DD-RSH-CAM + a hydrogenic model with r2SCAN's band mass predicts that interstitial Ag in galena (PbS) (space group Fm-3m) (remark: a lower state may be missing; spin-orbit coupling matters here, and is left out; less sure for a partly filled d or f shell; this method missed its lab check) has a donor level (+1/0) above E_v of 0.59 eV and a donor level (+1/0) below E_c of 0.00 eV.
r2SCAN+rVV10 predicts that Fe adatom on free-standing monolayer 2H-MoSe2 (remark: the same atoms are lower as another defect; such values missed their lab check) has an acceptor level (0/-1) above E_v of 1.85 eV, an acceptor level (0/-1) below E_c of -0.28 eV and a (0/-1) charge transition level relative to the vacuum level of -3.73 eV.
DD-r2SCAN gives S on Ge's site next to interstitial F in diamond-cubic Ge (space group Fd-3m) (net spin 1 μB at charge 0 and 0 μB at charge -1) (remark: one charge is never the lowest (negative U); it has rearranged away from the named sites) an acceptor level (0/-1) above E_v of 0.60 eV and an acceptor level (0/-1) below E_c of 0.11 eV.
r2SCAN+rVV10 with HSE06 band edges gives Ir on Al's site in GaAlSb2 (space group P-4m2) (an ordered alloy) (remark: spin-orbit coupling matters here, and is left out; less sure for a partly filled d or f shell; a lower state may be missing) a donor level (+1/0) above E_v of 0.47 eV, a donor level (+1/0) below E_c of 0.62 eV, an acceptor level (0/-1) above E_v of 0.79 eV and an acceptor level (0/-1) below E_c of 0.31 eV.
HSE06 hybrid DFT gives an interstitial As atom in ordered Mg0.5Zn0.5Se (space group P-4m2) (alloy with an ordered atomic arrangement) (remark: a lower state may be missing; the guest may have taken a host atom's site; a charge may not be stable; the host's gap may be too narrow; this method missed its lab check) a triple donor level (+3/+2) above E_v of 0.53 eV, a triple donor level (+3/+2) below E_c of 2.41 eV, a double donor level (+2/+1) above E_v of 0.54 eV and a double donor level (+2/+1) below E_c of 2.40 eV.
HSE06 hybrid DFT predicts that an interstitial H atom in 2H-WS2 (space group P63/mmc) (M_tot = 0 μ_B at q = +1, M_tot = 1 μ_B at q = 0, metastable state at q = +1) has a donor level (+1/0) above E_v of 0.95 eV and a donor level (+1/0) below E_c of 0.56 eV.
DD-r2SCAN gives N incorporated on the S sublattice in molybdenite (MoS2) (space group P63/mmc) (net spin moment: 1 μB for charge 0, 0 μB for charge -1) an acceptor level (0/-1) above E_v of 0.26 eV and an acceptor level (0/-1) below E_c of 1.11 eV.
DD-r2SCAN predicts that a complex of B incorporated on the Si sublattice and a C antisite on the Si site in zinc-blende SiC (energetically preferred configuration in each charge state) (remark: the pair may not be bound; not checked against measurements) has an acceptor level (0/-1) above E_v of 1.13 eV, a ∂(ε(0/-1) − E_VBM)/∂P of -15 meV/GPa and a pressure coefficient of the depth of the (0/-1) charge transition level below the conduction band edge of 13 meV/GPa.